Computed values

amorphous solid Cu65N35, melt-quenched; r2SCAN on PBEsol geometries (remark: some light atoms bonded to each other; partly a metal with trapped N2 molecules; its elements have begun to separate, so it may depend on the cell's size; not fully relaxed; a learned potential made the glass); approximate Cu contribution to the projected density of states at the Fermi level 82 %; approximate N contribution to the projected density of states at the Fermi level 18 %
single Mn adatom on one-layer MoS2; r2SCAN+rVV10 (remark: functionals disagree on its spin); distance to the closest S atom at the energetically most favorable site 2.48 Å; height above the topmost atom of the clean surface at the most stable adsorption site 1.66 Å; Bader charge in the most favourable adsorption site 0.77 e; magnitude of the Hirshfeld atomic spin population N↑ − N↓ of the adatom at the minimum-energy site 5.22 μB
O_i in a-In-Ga-Zn-O (In:Ga:Zn = 2:3:1), at a site where it rests at charge 0 as a peroxide ion, with O bonded to Ga at 1.93 Å, Ga at 1.96 Å, and O bonded to Ga at 2.00 Å, Ga at 2.07 Å, Fermi level at the conduction band minimum, against ½O2; HSE06 (remark: a learned potential made the glass; not checked against measurements, and a related check on crystals missed; one site in one model); E_f (q = 0) 1.02 eV
amorphous In-Zn oxide (In:Zn = 1:5), O atom (bonded to 4 Zn; 2.96 Å from the defect) at interstitial H (charge -1; as a hydroxyl; nearest metals Zn at 2.4 Å, Zn at 2.4 Å, Zn at 2.6 Å, Zn at 2.8 Å and Zn at 2.9 Å); r²SCAN (remark: not checked against measurements; a learned potential made the glass; it may ionize in a larger cell; metals trap two of the electrons, and in HSE06 such forms are almost never as stable as charge +1; includes a lasting rearrangement of the glass; without the cell's charged background, about 0.2 eV higher per unit of positive charge; with the core hole its sign may differ); O 1s binding energy shift in the initial-state approximation, relative to the O mean in the pristine film -0.10 eV; initial-state contribution to the O 1s binding energy shift, referenced to the same atom with no defect present 0.09 eV
reaction Ru(cyclo[C(CHCH3)CHCHCHCH])* → Ru* + cyclo[C(CHCH3)CHCHCHCH]* on Al-terminated RuAl(100) precovered with 7.4 Al per nm², 1.07 nm² cell; harmonic transition-state theory on r2SCAN+rVV10//rev-vdW-DF2 (remark: the same calculation in rev-vdW-DF2 missed its lab check on clean surfaces' barriers; a lower path, on which other bonds change too, may exist; only an estimate, as no saddle converged); log10 of the forward rate constant in s⁻¹ at 200 °C -11.1; log10 of the forward rate constant in s⁻¹ at 300 °C -6.8; log10 of the forward rate constant in s⁻¹ at 400 °C -3.8
single Re adatom on free-standing monolayer h-BN with a six-atom ring vacancy; r2SCAN+rVV10 (remark: not checked against measurements; the atom falls into the opening, which then holds it; leaving the opening costs more); ΔE‡ for passage through the sheet, relative to the landing site 0.00 eV
wurtzite CoO(0001) with 5.7 bridging OH per nm² (a model of cobalt's native oxide) versus amorphous SiO2 with 4.1 OH per nm², initial uptake of HfCl4 after the inhibitor butanethiol (100 Pa; a layer with a one-molecule gap in each cell wherever it stays), precursor at 10 Pa; transition-state theory on optB88-vdW//r2SCAN+rVV10 (no better than guessing on published processes) (remark: r2SCAN+rVV10 missed its lab check on sticking probabilities; first steps on ideal surfaces, not a film's selectivity; one patch of a glass that a learned potential made; the slab has a lower form; this approach missed its lab check on selectivity; this method nearly closes the oxide's gap; uptake on oxidised Co is rough); log10 of the uptake rate on oxidised Co over that on SiO2 at 150 °C -7.3; log10 of the uptake rate on oxidised Co over that on SiO2 at 250 °C -6.8; log10 of the uptake rate on oxidised Co over that on SiO2 at 350 °C -6.4
low-density a-InGaZnO4 model with ρ = 4.75 g·cm⁻³, O atom (neighbours Zn at 1.90 Å (which has 4 O), In at 2.05 Å (4 O), In at 2.10 Å (5 O); 2.63 Å from the defect) at interstitial H (charge 0; as H on metal; nearest metals In at 1.8 Å, Ga at 3.0 Å, Ga at 3.6 Å, Zn at 3.6 Å and Zn at 4.3 Å); HSE06 on r2SCAN geometries (remark: a learned potential made the glass; the structure isn't a minimum in HSE06; this form is never the stable one in HSE06); ¹⁷O a_iso -29.6 MHz; smallest-magnitude principal value of the ¹⁷O hyperfine tensor -0.9 MHz; intermediate-magnitude principal component of the oxygen-17 hyperfine interaction -1.6 MHz; ¹⁷O hyperfine coupling A_zz (largest-magnitude principal value) -86.3 MHz
gas-phase reaction NiCl2(NH2Me) → NiCl2 + MeNH2; a collision-limit estimate on ωB97M(2)//PBE0-D3(BJ) (remark: not checked against measurements); log10(k∞,max/s⁻¹) at 200 °C 2.0; log10(k∞,max/s⁻¹) at 300 °C 4.6; log10(k∞,max/s⁻¹) at 400 °C 6.4
Si-Si bond scission by HF(aq) in SiH2(OH)-Si(SiH3)(GeH3)2 (a molecular model of SiGe), 3 further explicit waters, etchant at 1 mol/L, associative path; r2SCAN-D4/SMD//B3LYP-D4 (remark: this method missed its lab check); G(reactant complex) − G(separated reactants) at 25 °C 17.7 kJ mol⁻¹; first transition-state Gibbs energy referenced to infinitely separated reactants (silicon–fluorine bond formation and 2 hydrogen transfers, 25 °C) 49.9 kJ mol⁻¹; free energy of intermediate 1 (adduct) at 25 °C with respect to the separated reactants 42.4 kJ mol⁻¹; G_rel of the second TS (Si–Si bond rupture, 25 °C, zero at the isolated reactants) 63.0 kJ mol⁻¹; free energy of intermediate 2, with the bond cleaved and a new group on the centre, relative to the isolated reactants at 25 °C 42.4 kJ mol⁻¹; Gibbs free energy change from the separated reactants to the product complex at 25 °C -76.0 kJ mol⁻¹
O adsorbed on clean Al(110), coverage 8.9 nm⁻², reaction H2O(g) → O(surface) + H2(g), 0.90 nm² cell; rev-vdW-DF2//r2SCAN+rVV10 (remark: r2SCAN+rVV10 missed its lab check; a rebuilt layer, which a real surface needn't reach); avg. reaction energy, zero to current coverage -2.23 eV
clean Ir(111), Si atom (in SiH; bonded to H, and to 3 Ir of the surface) of reacted SiH3 (split into SiH (on Ir) and 2 × H (on Ir)), coverage 0.98 per nm²; r2SCAN on r2SCAN+rVV10 geometries (remark: other products may be lower); ground-state q_Bader(Si) 2.01 e; Si Bader charge (core-hole state, incl. hole charge) 0.64 e; number of electrons gained by the adsorbate on core-hole formation from Bader analysis, which overestimates the charge transfer 2.03
layer of H adatoms on the (111) surface of NiSi with mixed Ni-Si termination, 1.16 nm² cell; r2SCAN+rVV10//rev-vdW-DF2 (remark: not checked against measurements); integral formation energy per adsorbate at 0.9 nm⁻², referred to gaseous H2 -0.74 eV; integral formation energy per adsorbate at 2.6 nm⁻², referred to gaseous H2 -0.74 eV; integral formation energy per adsorbate at 5.2 nm⁻², referred to gaseous H2 -0.54 eV; integral formation energy per adsorbate at 7.8 nm⁻², referred to gaseous H2 -0.37 eV; integral formation energy per adsorbate at 13.0 nm⁻², referred to gaseous H2 -0.28 eV; integral formation energy per adsorbate at 15.5 nm⁻², referred to gaseous H2 -0.22 eV
W(110) with its terrace covered by 8.0 F per nm², etch step *WO2 + *F → WO2F(g) (the W is an adatom, and takes F from the terrace), 1.13 nm² cell; r2SCAN+rVV10 (remark: not checked against measurements; the open-shell product is less sure); ΔE_rxn including desorption of the products 5.05 eV; product desorption energy 5.04 eV; E_des of the product from its lowest-energy adsorbed state found 5.34 eV
H diffusion toward the bulk at the Rh(100) surface, 1.7 H atoms/nm², from its most stable site on the surface to that up to 2.15 Å deep, no tunneling; BEEF-vdW + harmonic transition-state theory on rescaled rev-vdW-DF2 geometries and vibrations; log10 k (k in s⁻¹) at 200 °C 1.3; log10 k (k in s⁻¹) at 300 °C 3.3; log10 k (k in s⁻¹) at 400 °C 4.7
CoW2B2 (Immm); r2SCAN + SOC (remark: not checked against measurements); squared Drude plasma frequency (ħω_p)² along a 16.8 eV²; ħ²ω_p² (Drude, E ∥ b) 23.0 eV²; squared Drude plasma frequency (ħω_p)² along c 13.0 eV²